{"compound": "AuKSe2", "space_group": "P4/mbm", "method": "r2SCAN+rVV10 with independent particles and r2SCAN+rVV10's gap", "ion-clamped dielectric constant within the independent-particle approximation (IPA)": 9.06, "variation of the optical absorption onset with polarisation [eV]": 0.01}
{"compound": "Hg3TiMoO2F8", "space_group": "P-1", "method": "r2SCAN with independent particles and HSE06's gap", "ion-clamped dielectric constant within the independent-particle approximation (IPA)": 4.03, "νd": 7.3, "variation of the optical absorption onset with polarisation [eV]": 0.08, "maximum theoretical power conversion efficiency (PCE) of a solar absorber layer 500 nm thick [%]": 2.6, "α(589 nm) [per μm]": 0.00}